Simulation summary

Calculations on BaSrNi₂Pb₆ (Amm2, #38) with SCAN yield a density of states within about 0.4 eV of the Fermi level of 0.435 states/eV per atom.

With LDA, we obtain for 1T-TiSe2 (P-3m1) a density of states within about 0.4 eV of the Fermi level of 0.377 states/eV per atom.

With rMS-RPBEl, we obtain for Ca₆Mg₅Al (C2/m, #12) a density of states within about 0.4 eV of the Fermi level of 0.692 states/eV per atom.

Calculations on Ni₄Au₂Cu₂Ag (Cm, #8) with HSE06 yield a density of states within about 0.4 eV of the Fermi level of 0.255 states/eV per atom, a spin polarisation near the Fermi level of -14.06 % and a largest spin moment on one atom of 0.970 μB.

With LDA, we obtain for Zr4C3Si (P63/mmc) (remark: doubtful) a density of states within about 0.4 eV of the Fermi level of 0.217 states/eV per atom.

With PBEsol, we obtain for a neutral Zn vacancy (V_Zn) in PtZn₃ (Pm3̄m, #221) (calculated in a cell of 32 atoms) a density of states within about 0.4 eV of the Fermi level of 0.313 states/eV per atom.

With PBEsol, we obtain for Ru4CoNi3 (Imm2) a density of states within about 0.4 eV of the Fermi level of 1.325 states/eV per atom, a spin polarisation near the Fermi level of 0.42 % and a largest spin moment on one atom of 0.988 μB.

With r2SCAN, we obtain for Au₃Ag (Cmmm, #65) a density of states within about 0.4 eV of the Fermi level of 0.257 states/eV per atom.

Calculations on NbW2Mo (Immm) with PBEsol yield a density of states within about 0.4 eV of the Fermi level of 0.462 states/eV per atom, a shear modulus (Hill average) of 125.7 GPa, a Young's modulus (Hill average) of 327.5 GPa, a Poisson's ratio (Hill average) of 0.303, a longitudinal speed of sound in a polycrystal of 5.547 km/s and a transverse speed of sound in a polycrystal of 2.948 km/s.

Calculations on Ge substituting for Si (next to 3 Co, 4 Hf, 1 Nb and 1 Si) in HfNbCoSi2 (C2/m) (1 in 12) with r2SCAN yield a density of states within about 0.4 eV of the Fermi level of 0.546 states/eV per atom.

Calculations on a Sb atom occupying a Si lattice site (Sb_Si) in IrNiSi (F4̄3m, #216) (on 1 of 8 sublattice sites) with PBEsol yield a density of states within about 0.4 eV of the Fermi level of 0.398 states/eV per atom.

With HSE06, we obtain for a W atom occupying a Hf lattice site (W_Hf) (3-fold site) in Sc₂Hf₃N₄ (P3̄m1, #164) (on 1 of 12 sublattice sites) a density of states within about 0.4 eV of the Fermi level of 0.199 states/eV per atom.

With HSE06, we obtain for RuWO₅ (Amm2, #38) (at a (100) biaxial strain of -0.75%, indices referred to the ordered structure's axes) a density of states within about 0.4 eV of the Fermi level of 0.141 states/eV per atom.

Calculations on CaAg₆In₆ (C2/m, #12) with HSE06 yield a density of states within about 0.4 eV of the Fermi level of 0.290 states/eV per atom.

With HISS, we obtain for Ba3Sn8Bi (P3m1) a density of states within about 0.4 eV of the Fermi level of 0.393 states/eV per atom.

Calculations on a Mo atom occupying a Cr lattice site (Mo_Cr) (site 2 of 4) in Ta₃Cr₈Ga (P3m1, #156) (on 1 of 24 sublattice sites) with r2SCAN-L yield a density of states within about 0.4 eV of the Fermi level of 0.818 states/eV per atom.

Calculations on Zr2TaRh (P4/mmm) with r2SCAN yield a density of states within about 0.4 eV of the Fermi level of 0.841 states/eV per atom.

Calculations on Ti₃IrRh₂ (P4/mmm, #123) with HSE06 yield a density of states within about 0.4 eV of the Fermi level of 0.715 states/eV per atom.

With LDA, we obtain for Hg substituting for Al (site 3 of 8) in Ti2TaMoAl8 (Pmm2) (1 in 16) a density of states within about 0.4 eV of the Fermi level of 0.541 states/eV per atom.

Calculations on AgCuSnTe3 (P21/m) with r2SCAN yield a density of states within about 0.4 eV of the Fermi level of 0.473 states/eV per atom.

With r2SCAN+SOC, we obtain for a neutral Nb vacancy (V_Nb) (8-fold site) in Ti₄Nb₃Pd (Pmmm, #47) (calculated in a cell of 32 atoms) a density of states within about 0.4 eV of the Fermi level of 1.264 states/eV per atom.

With LDA, we obtain for a Ta atom occupying a Ti lattice site (Ta_Ti) in C40 titanium disilicide (P6₂22, #180) (with 16.7% tantalum) a density of states within about 0.4 eV of the Fermi level of 0.363 states/eV per atom.

Calculations on a neutral Al vacancy (V_Al) in Pt₅AlSn (P4/mmm, #123) (calculated in a cell of 28 atoms) with HSE06 yield a density of states within about 0.4 eV of the Fermi level of 0.492 states/eV per atom.

With HSE06, we obtain for a neutral N interstitial defect (Nᵢ) in Ti₆CuZn (P4/mmm, #123) (calculated in a cell of 32 atoms) a density of states within about 0.4 eV of the Fermi level of 0.841 states/eV per atom.